With r²SCAN+U, we obtain for Mn2FeO5 (space group P21/m) a computed least direct gap of 0.26 eV. Calculations on AlKTe2 (space group I4/mcm) with DFT-HSE06 yield a computed least direct gap of 2.54 eV. With r²SCANh, we obtain for CuGaSnS4 (space group I-4) a computed least direct gap of 2.03 eV, a computed band gap with spin-orbit coupling of 2.03 eV, a density of 4.11 g/cm³ and an energy above competing phases of 30 meV/atom. With DFT-HSE06, we obtain for CrVO4-type indium phosphate a computed least direct gap of 4.83 eV. As measured, ZnTe (F-43m) has a band gap of 2.25 eV (zinc blende) and a density of 5.636 g/cm³ (cubic, single crystal, 298 K). Calculations on zinc telluride with DFT-HSE06 yield a computed least direct gap of 2.15 eV, a density of 5.52 g/cm³ and an energy above competing phases of -417 meV/atom. With DFT-HSE06, we obtain for CdSr3O4 (space group Pm-3m) a computed least direct gap of 2.13 eV and a computed band gap with spin-orbit coupling of 1.84 eV. With r²SCANh, we obtain for Bi6O8S (space group R-3) a computed least direct gap of 3.28 eV, a computed band gap with spin-orbit coupling of 2.73 eV, a density of 8.34 g/cm³ and an energy above competing phases of 29 meV/atom. With PBE0, we obtain for Hf2Ba3O7 (space group I4/mmm) a computed least direct gap of 6.03 eV, a computed band gap with spin-orbit coupling of 5.91 eV, a density of 7.72 g/cm³ and an energy above competing phases of -1 meV/atom. Calculations on Mg3WO6 (space group P21/c) with DFT-HSE06 yield a computed least direct gap of 4.78 eV, a density of 5.75 g/cm³ and an energy above competing phases of 64 meV/atom. With DFT-HSE06, we obtain for In2C4As2N2H16Se7 (space group C2/c) a computed least direct gap of 3.11 eV. Calculations on Sr(N3)2 (space group Fddd) with DFT-HSE06 yield a computed least direct gap of 5.00 eV and a computed band gap with spin-orbit coupling of 4.96 eV. Calculations on CdInSbTe (space group R3m) with DFT-HSE06 yield a computed least direct gap of 0.73 eV. With DFT-HSE06, we obtain for Bi4As2Se3 (space group P-3m1) a computed least direct gap of 0.83 eV and a computed band gap with spin-orbit coupling of 0.00 eV. In the lab, HgS (P3121) shows a band gap of 2.0 eV (hexagonal, 300 K). Calculations on cinnabar (mercury sulfide) (space group P3_121) with DFT-HSE06 yield a computed least direct gap of 2.26 eV. Calculations on cesium tetrafluoroaluminate (space group P-62m) with DFT-HSE06 yield a computed least direct gap of 9.38 eV. With DFT-HSE06, we obtain for Be3SrO4 (space group P-62c) a computed least direct gap of 5.73 eV. Calculations on In4GeSb2Te (space group I-42m) with DFT-r2SCAN yield a computed least direct gap of 0.07 eV. With r²SCAN0, we obtain for Ga4Sr3O9 (space group P-1) a computed least direct gap of 5.84 eV, a density of 4.76 g/cm³ and an energy above competing phases of -9 meV/atom. Calculations on pyrochlore Y2Hf2O7 (space group Fd-3m) with DFT-HSE06 yield a computed least direct gap of 4.77 eV. Calculations on LaGaSe2 (space group Pm) with DFT-HSE06 yield a computed least direct gap of 1.74 eV. With DFT-HSE06, we obtain for SnPO4F (space group Pnma) a computed least direct gap of 4.98 eV and a computed band gap with spin-orbit coupling of 4.97 eV. Calculations on Ga2BiS4 (space group P4/nnc) with r²SCAN+rVV10 yield a computed least direct gap of 2.97 eV. With DFT-HSE06, we obtain for SnMg2SiN4 (space group I-4) a computed least direct gap of 3.73 eV. With DFT-HSE06, we obtain for mercury(II) hydroxide fluoride (space group P2_12_12_1) a computed least direct gap of 3.12 eV.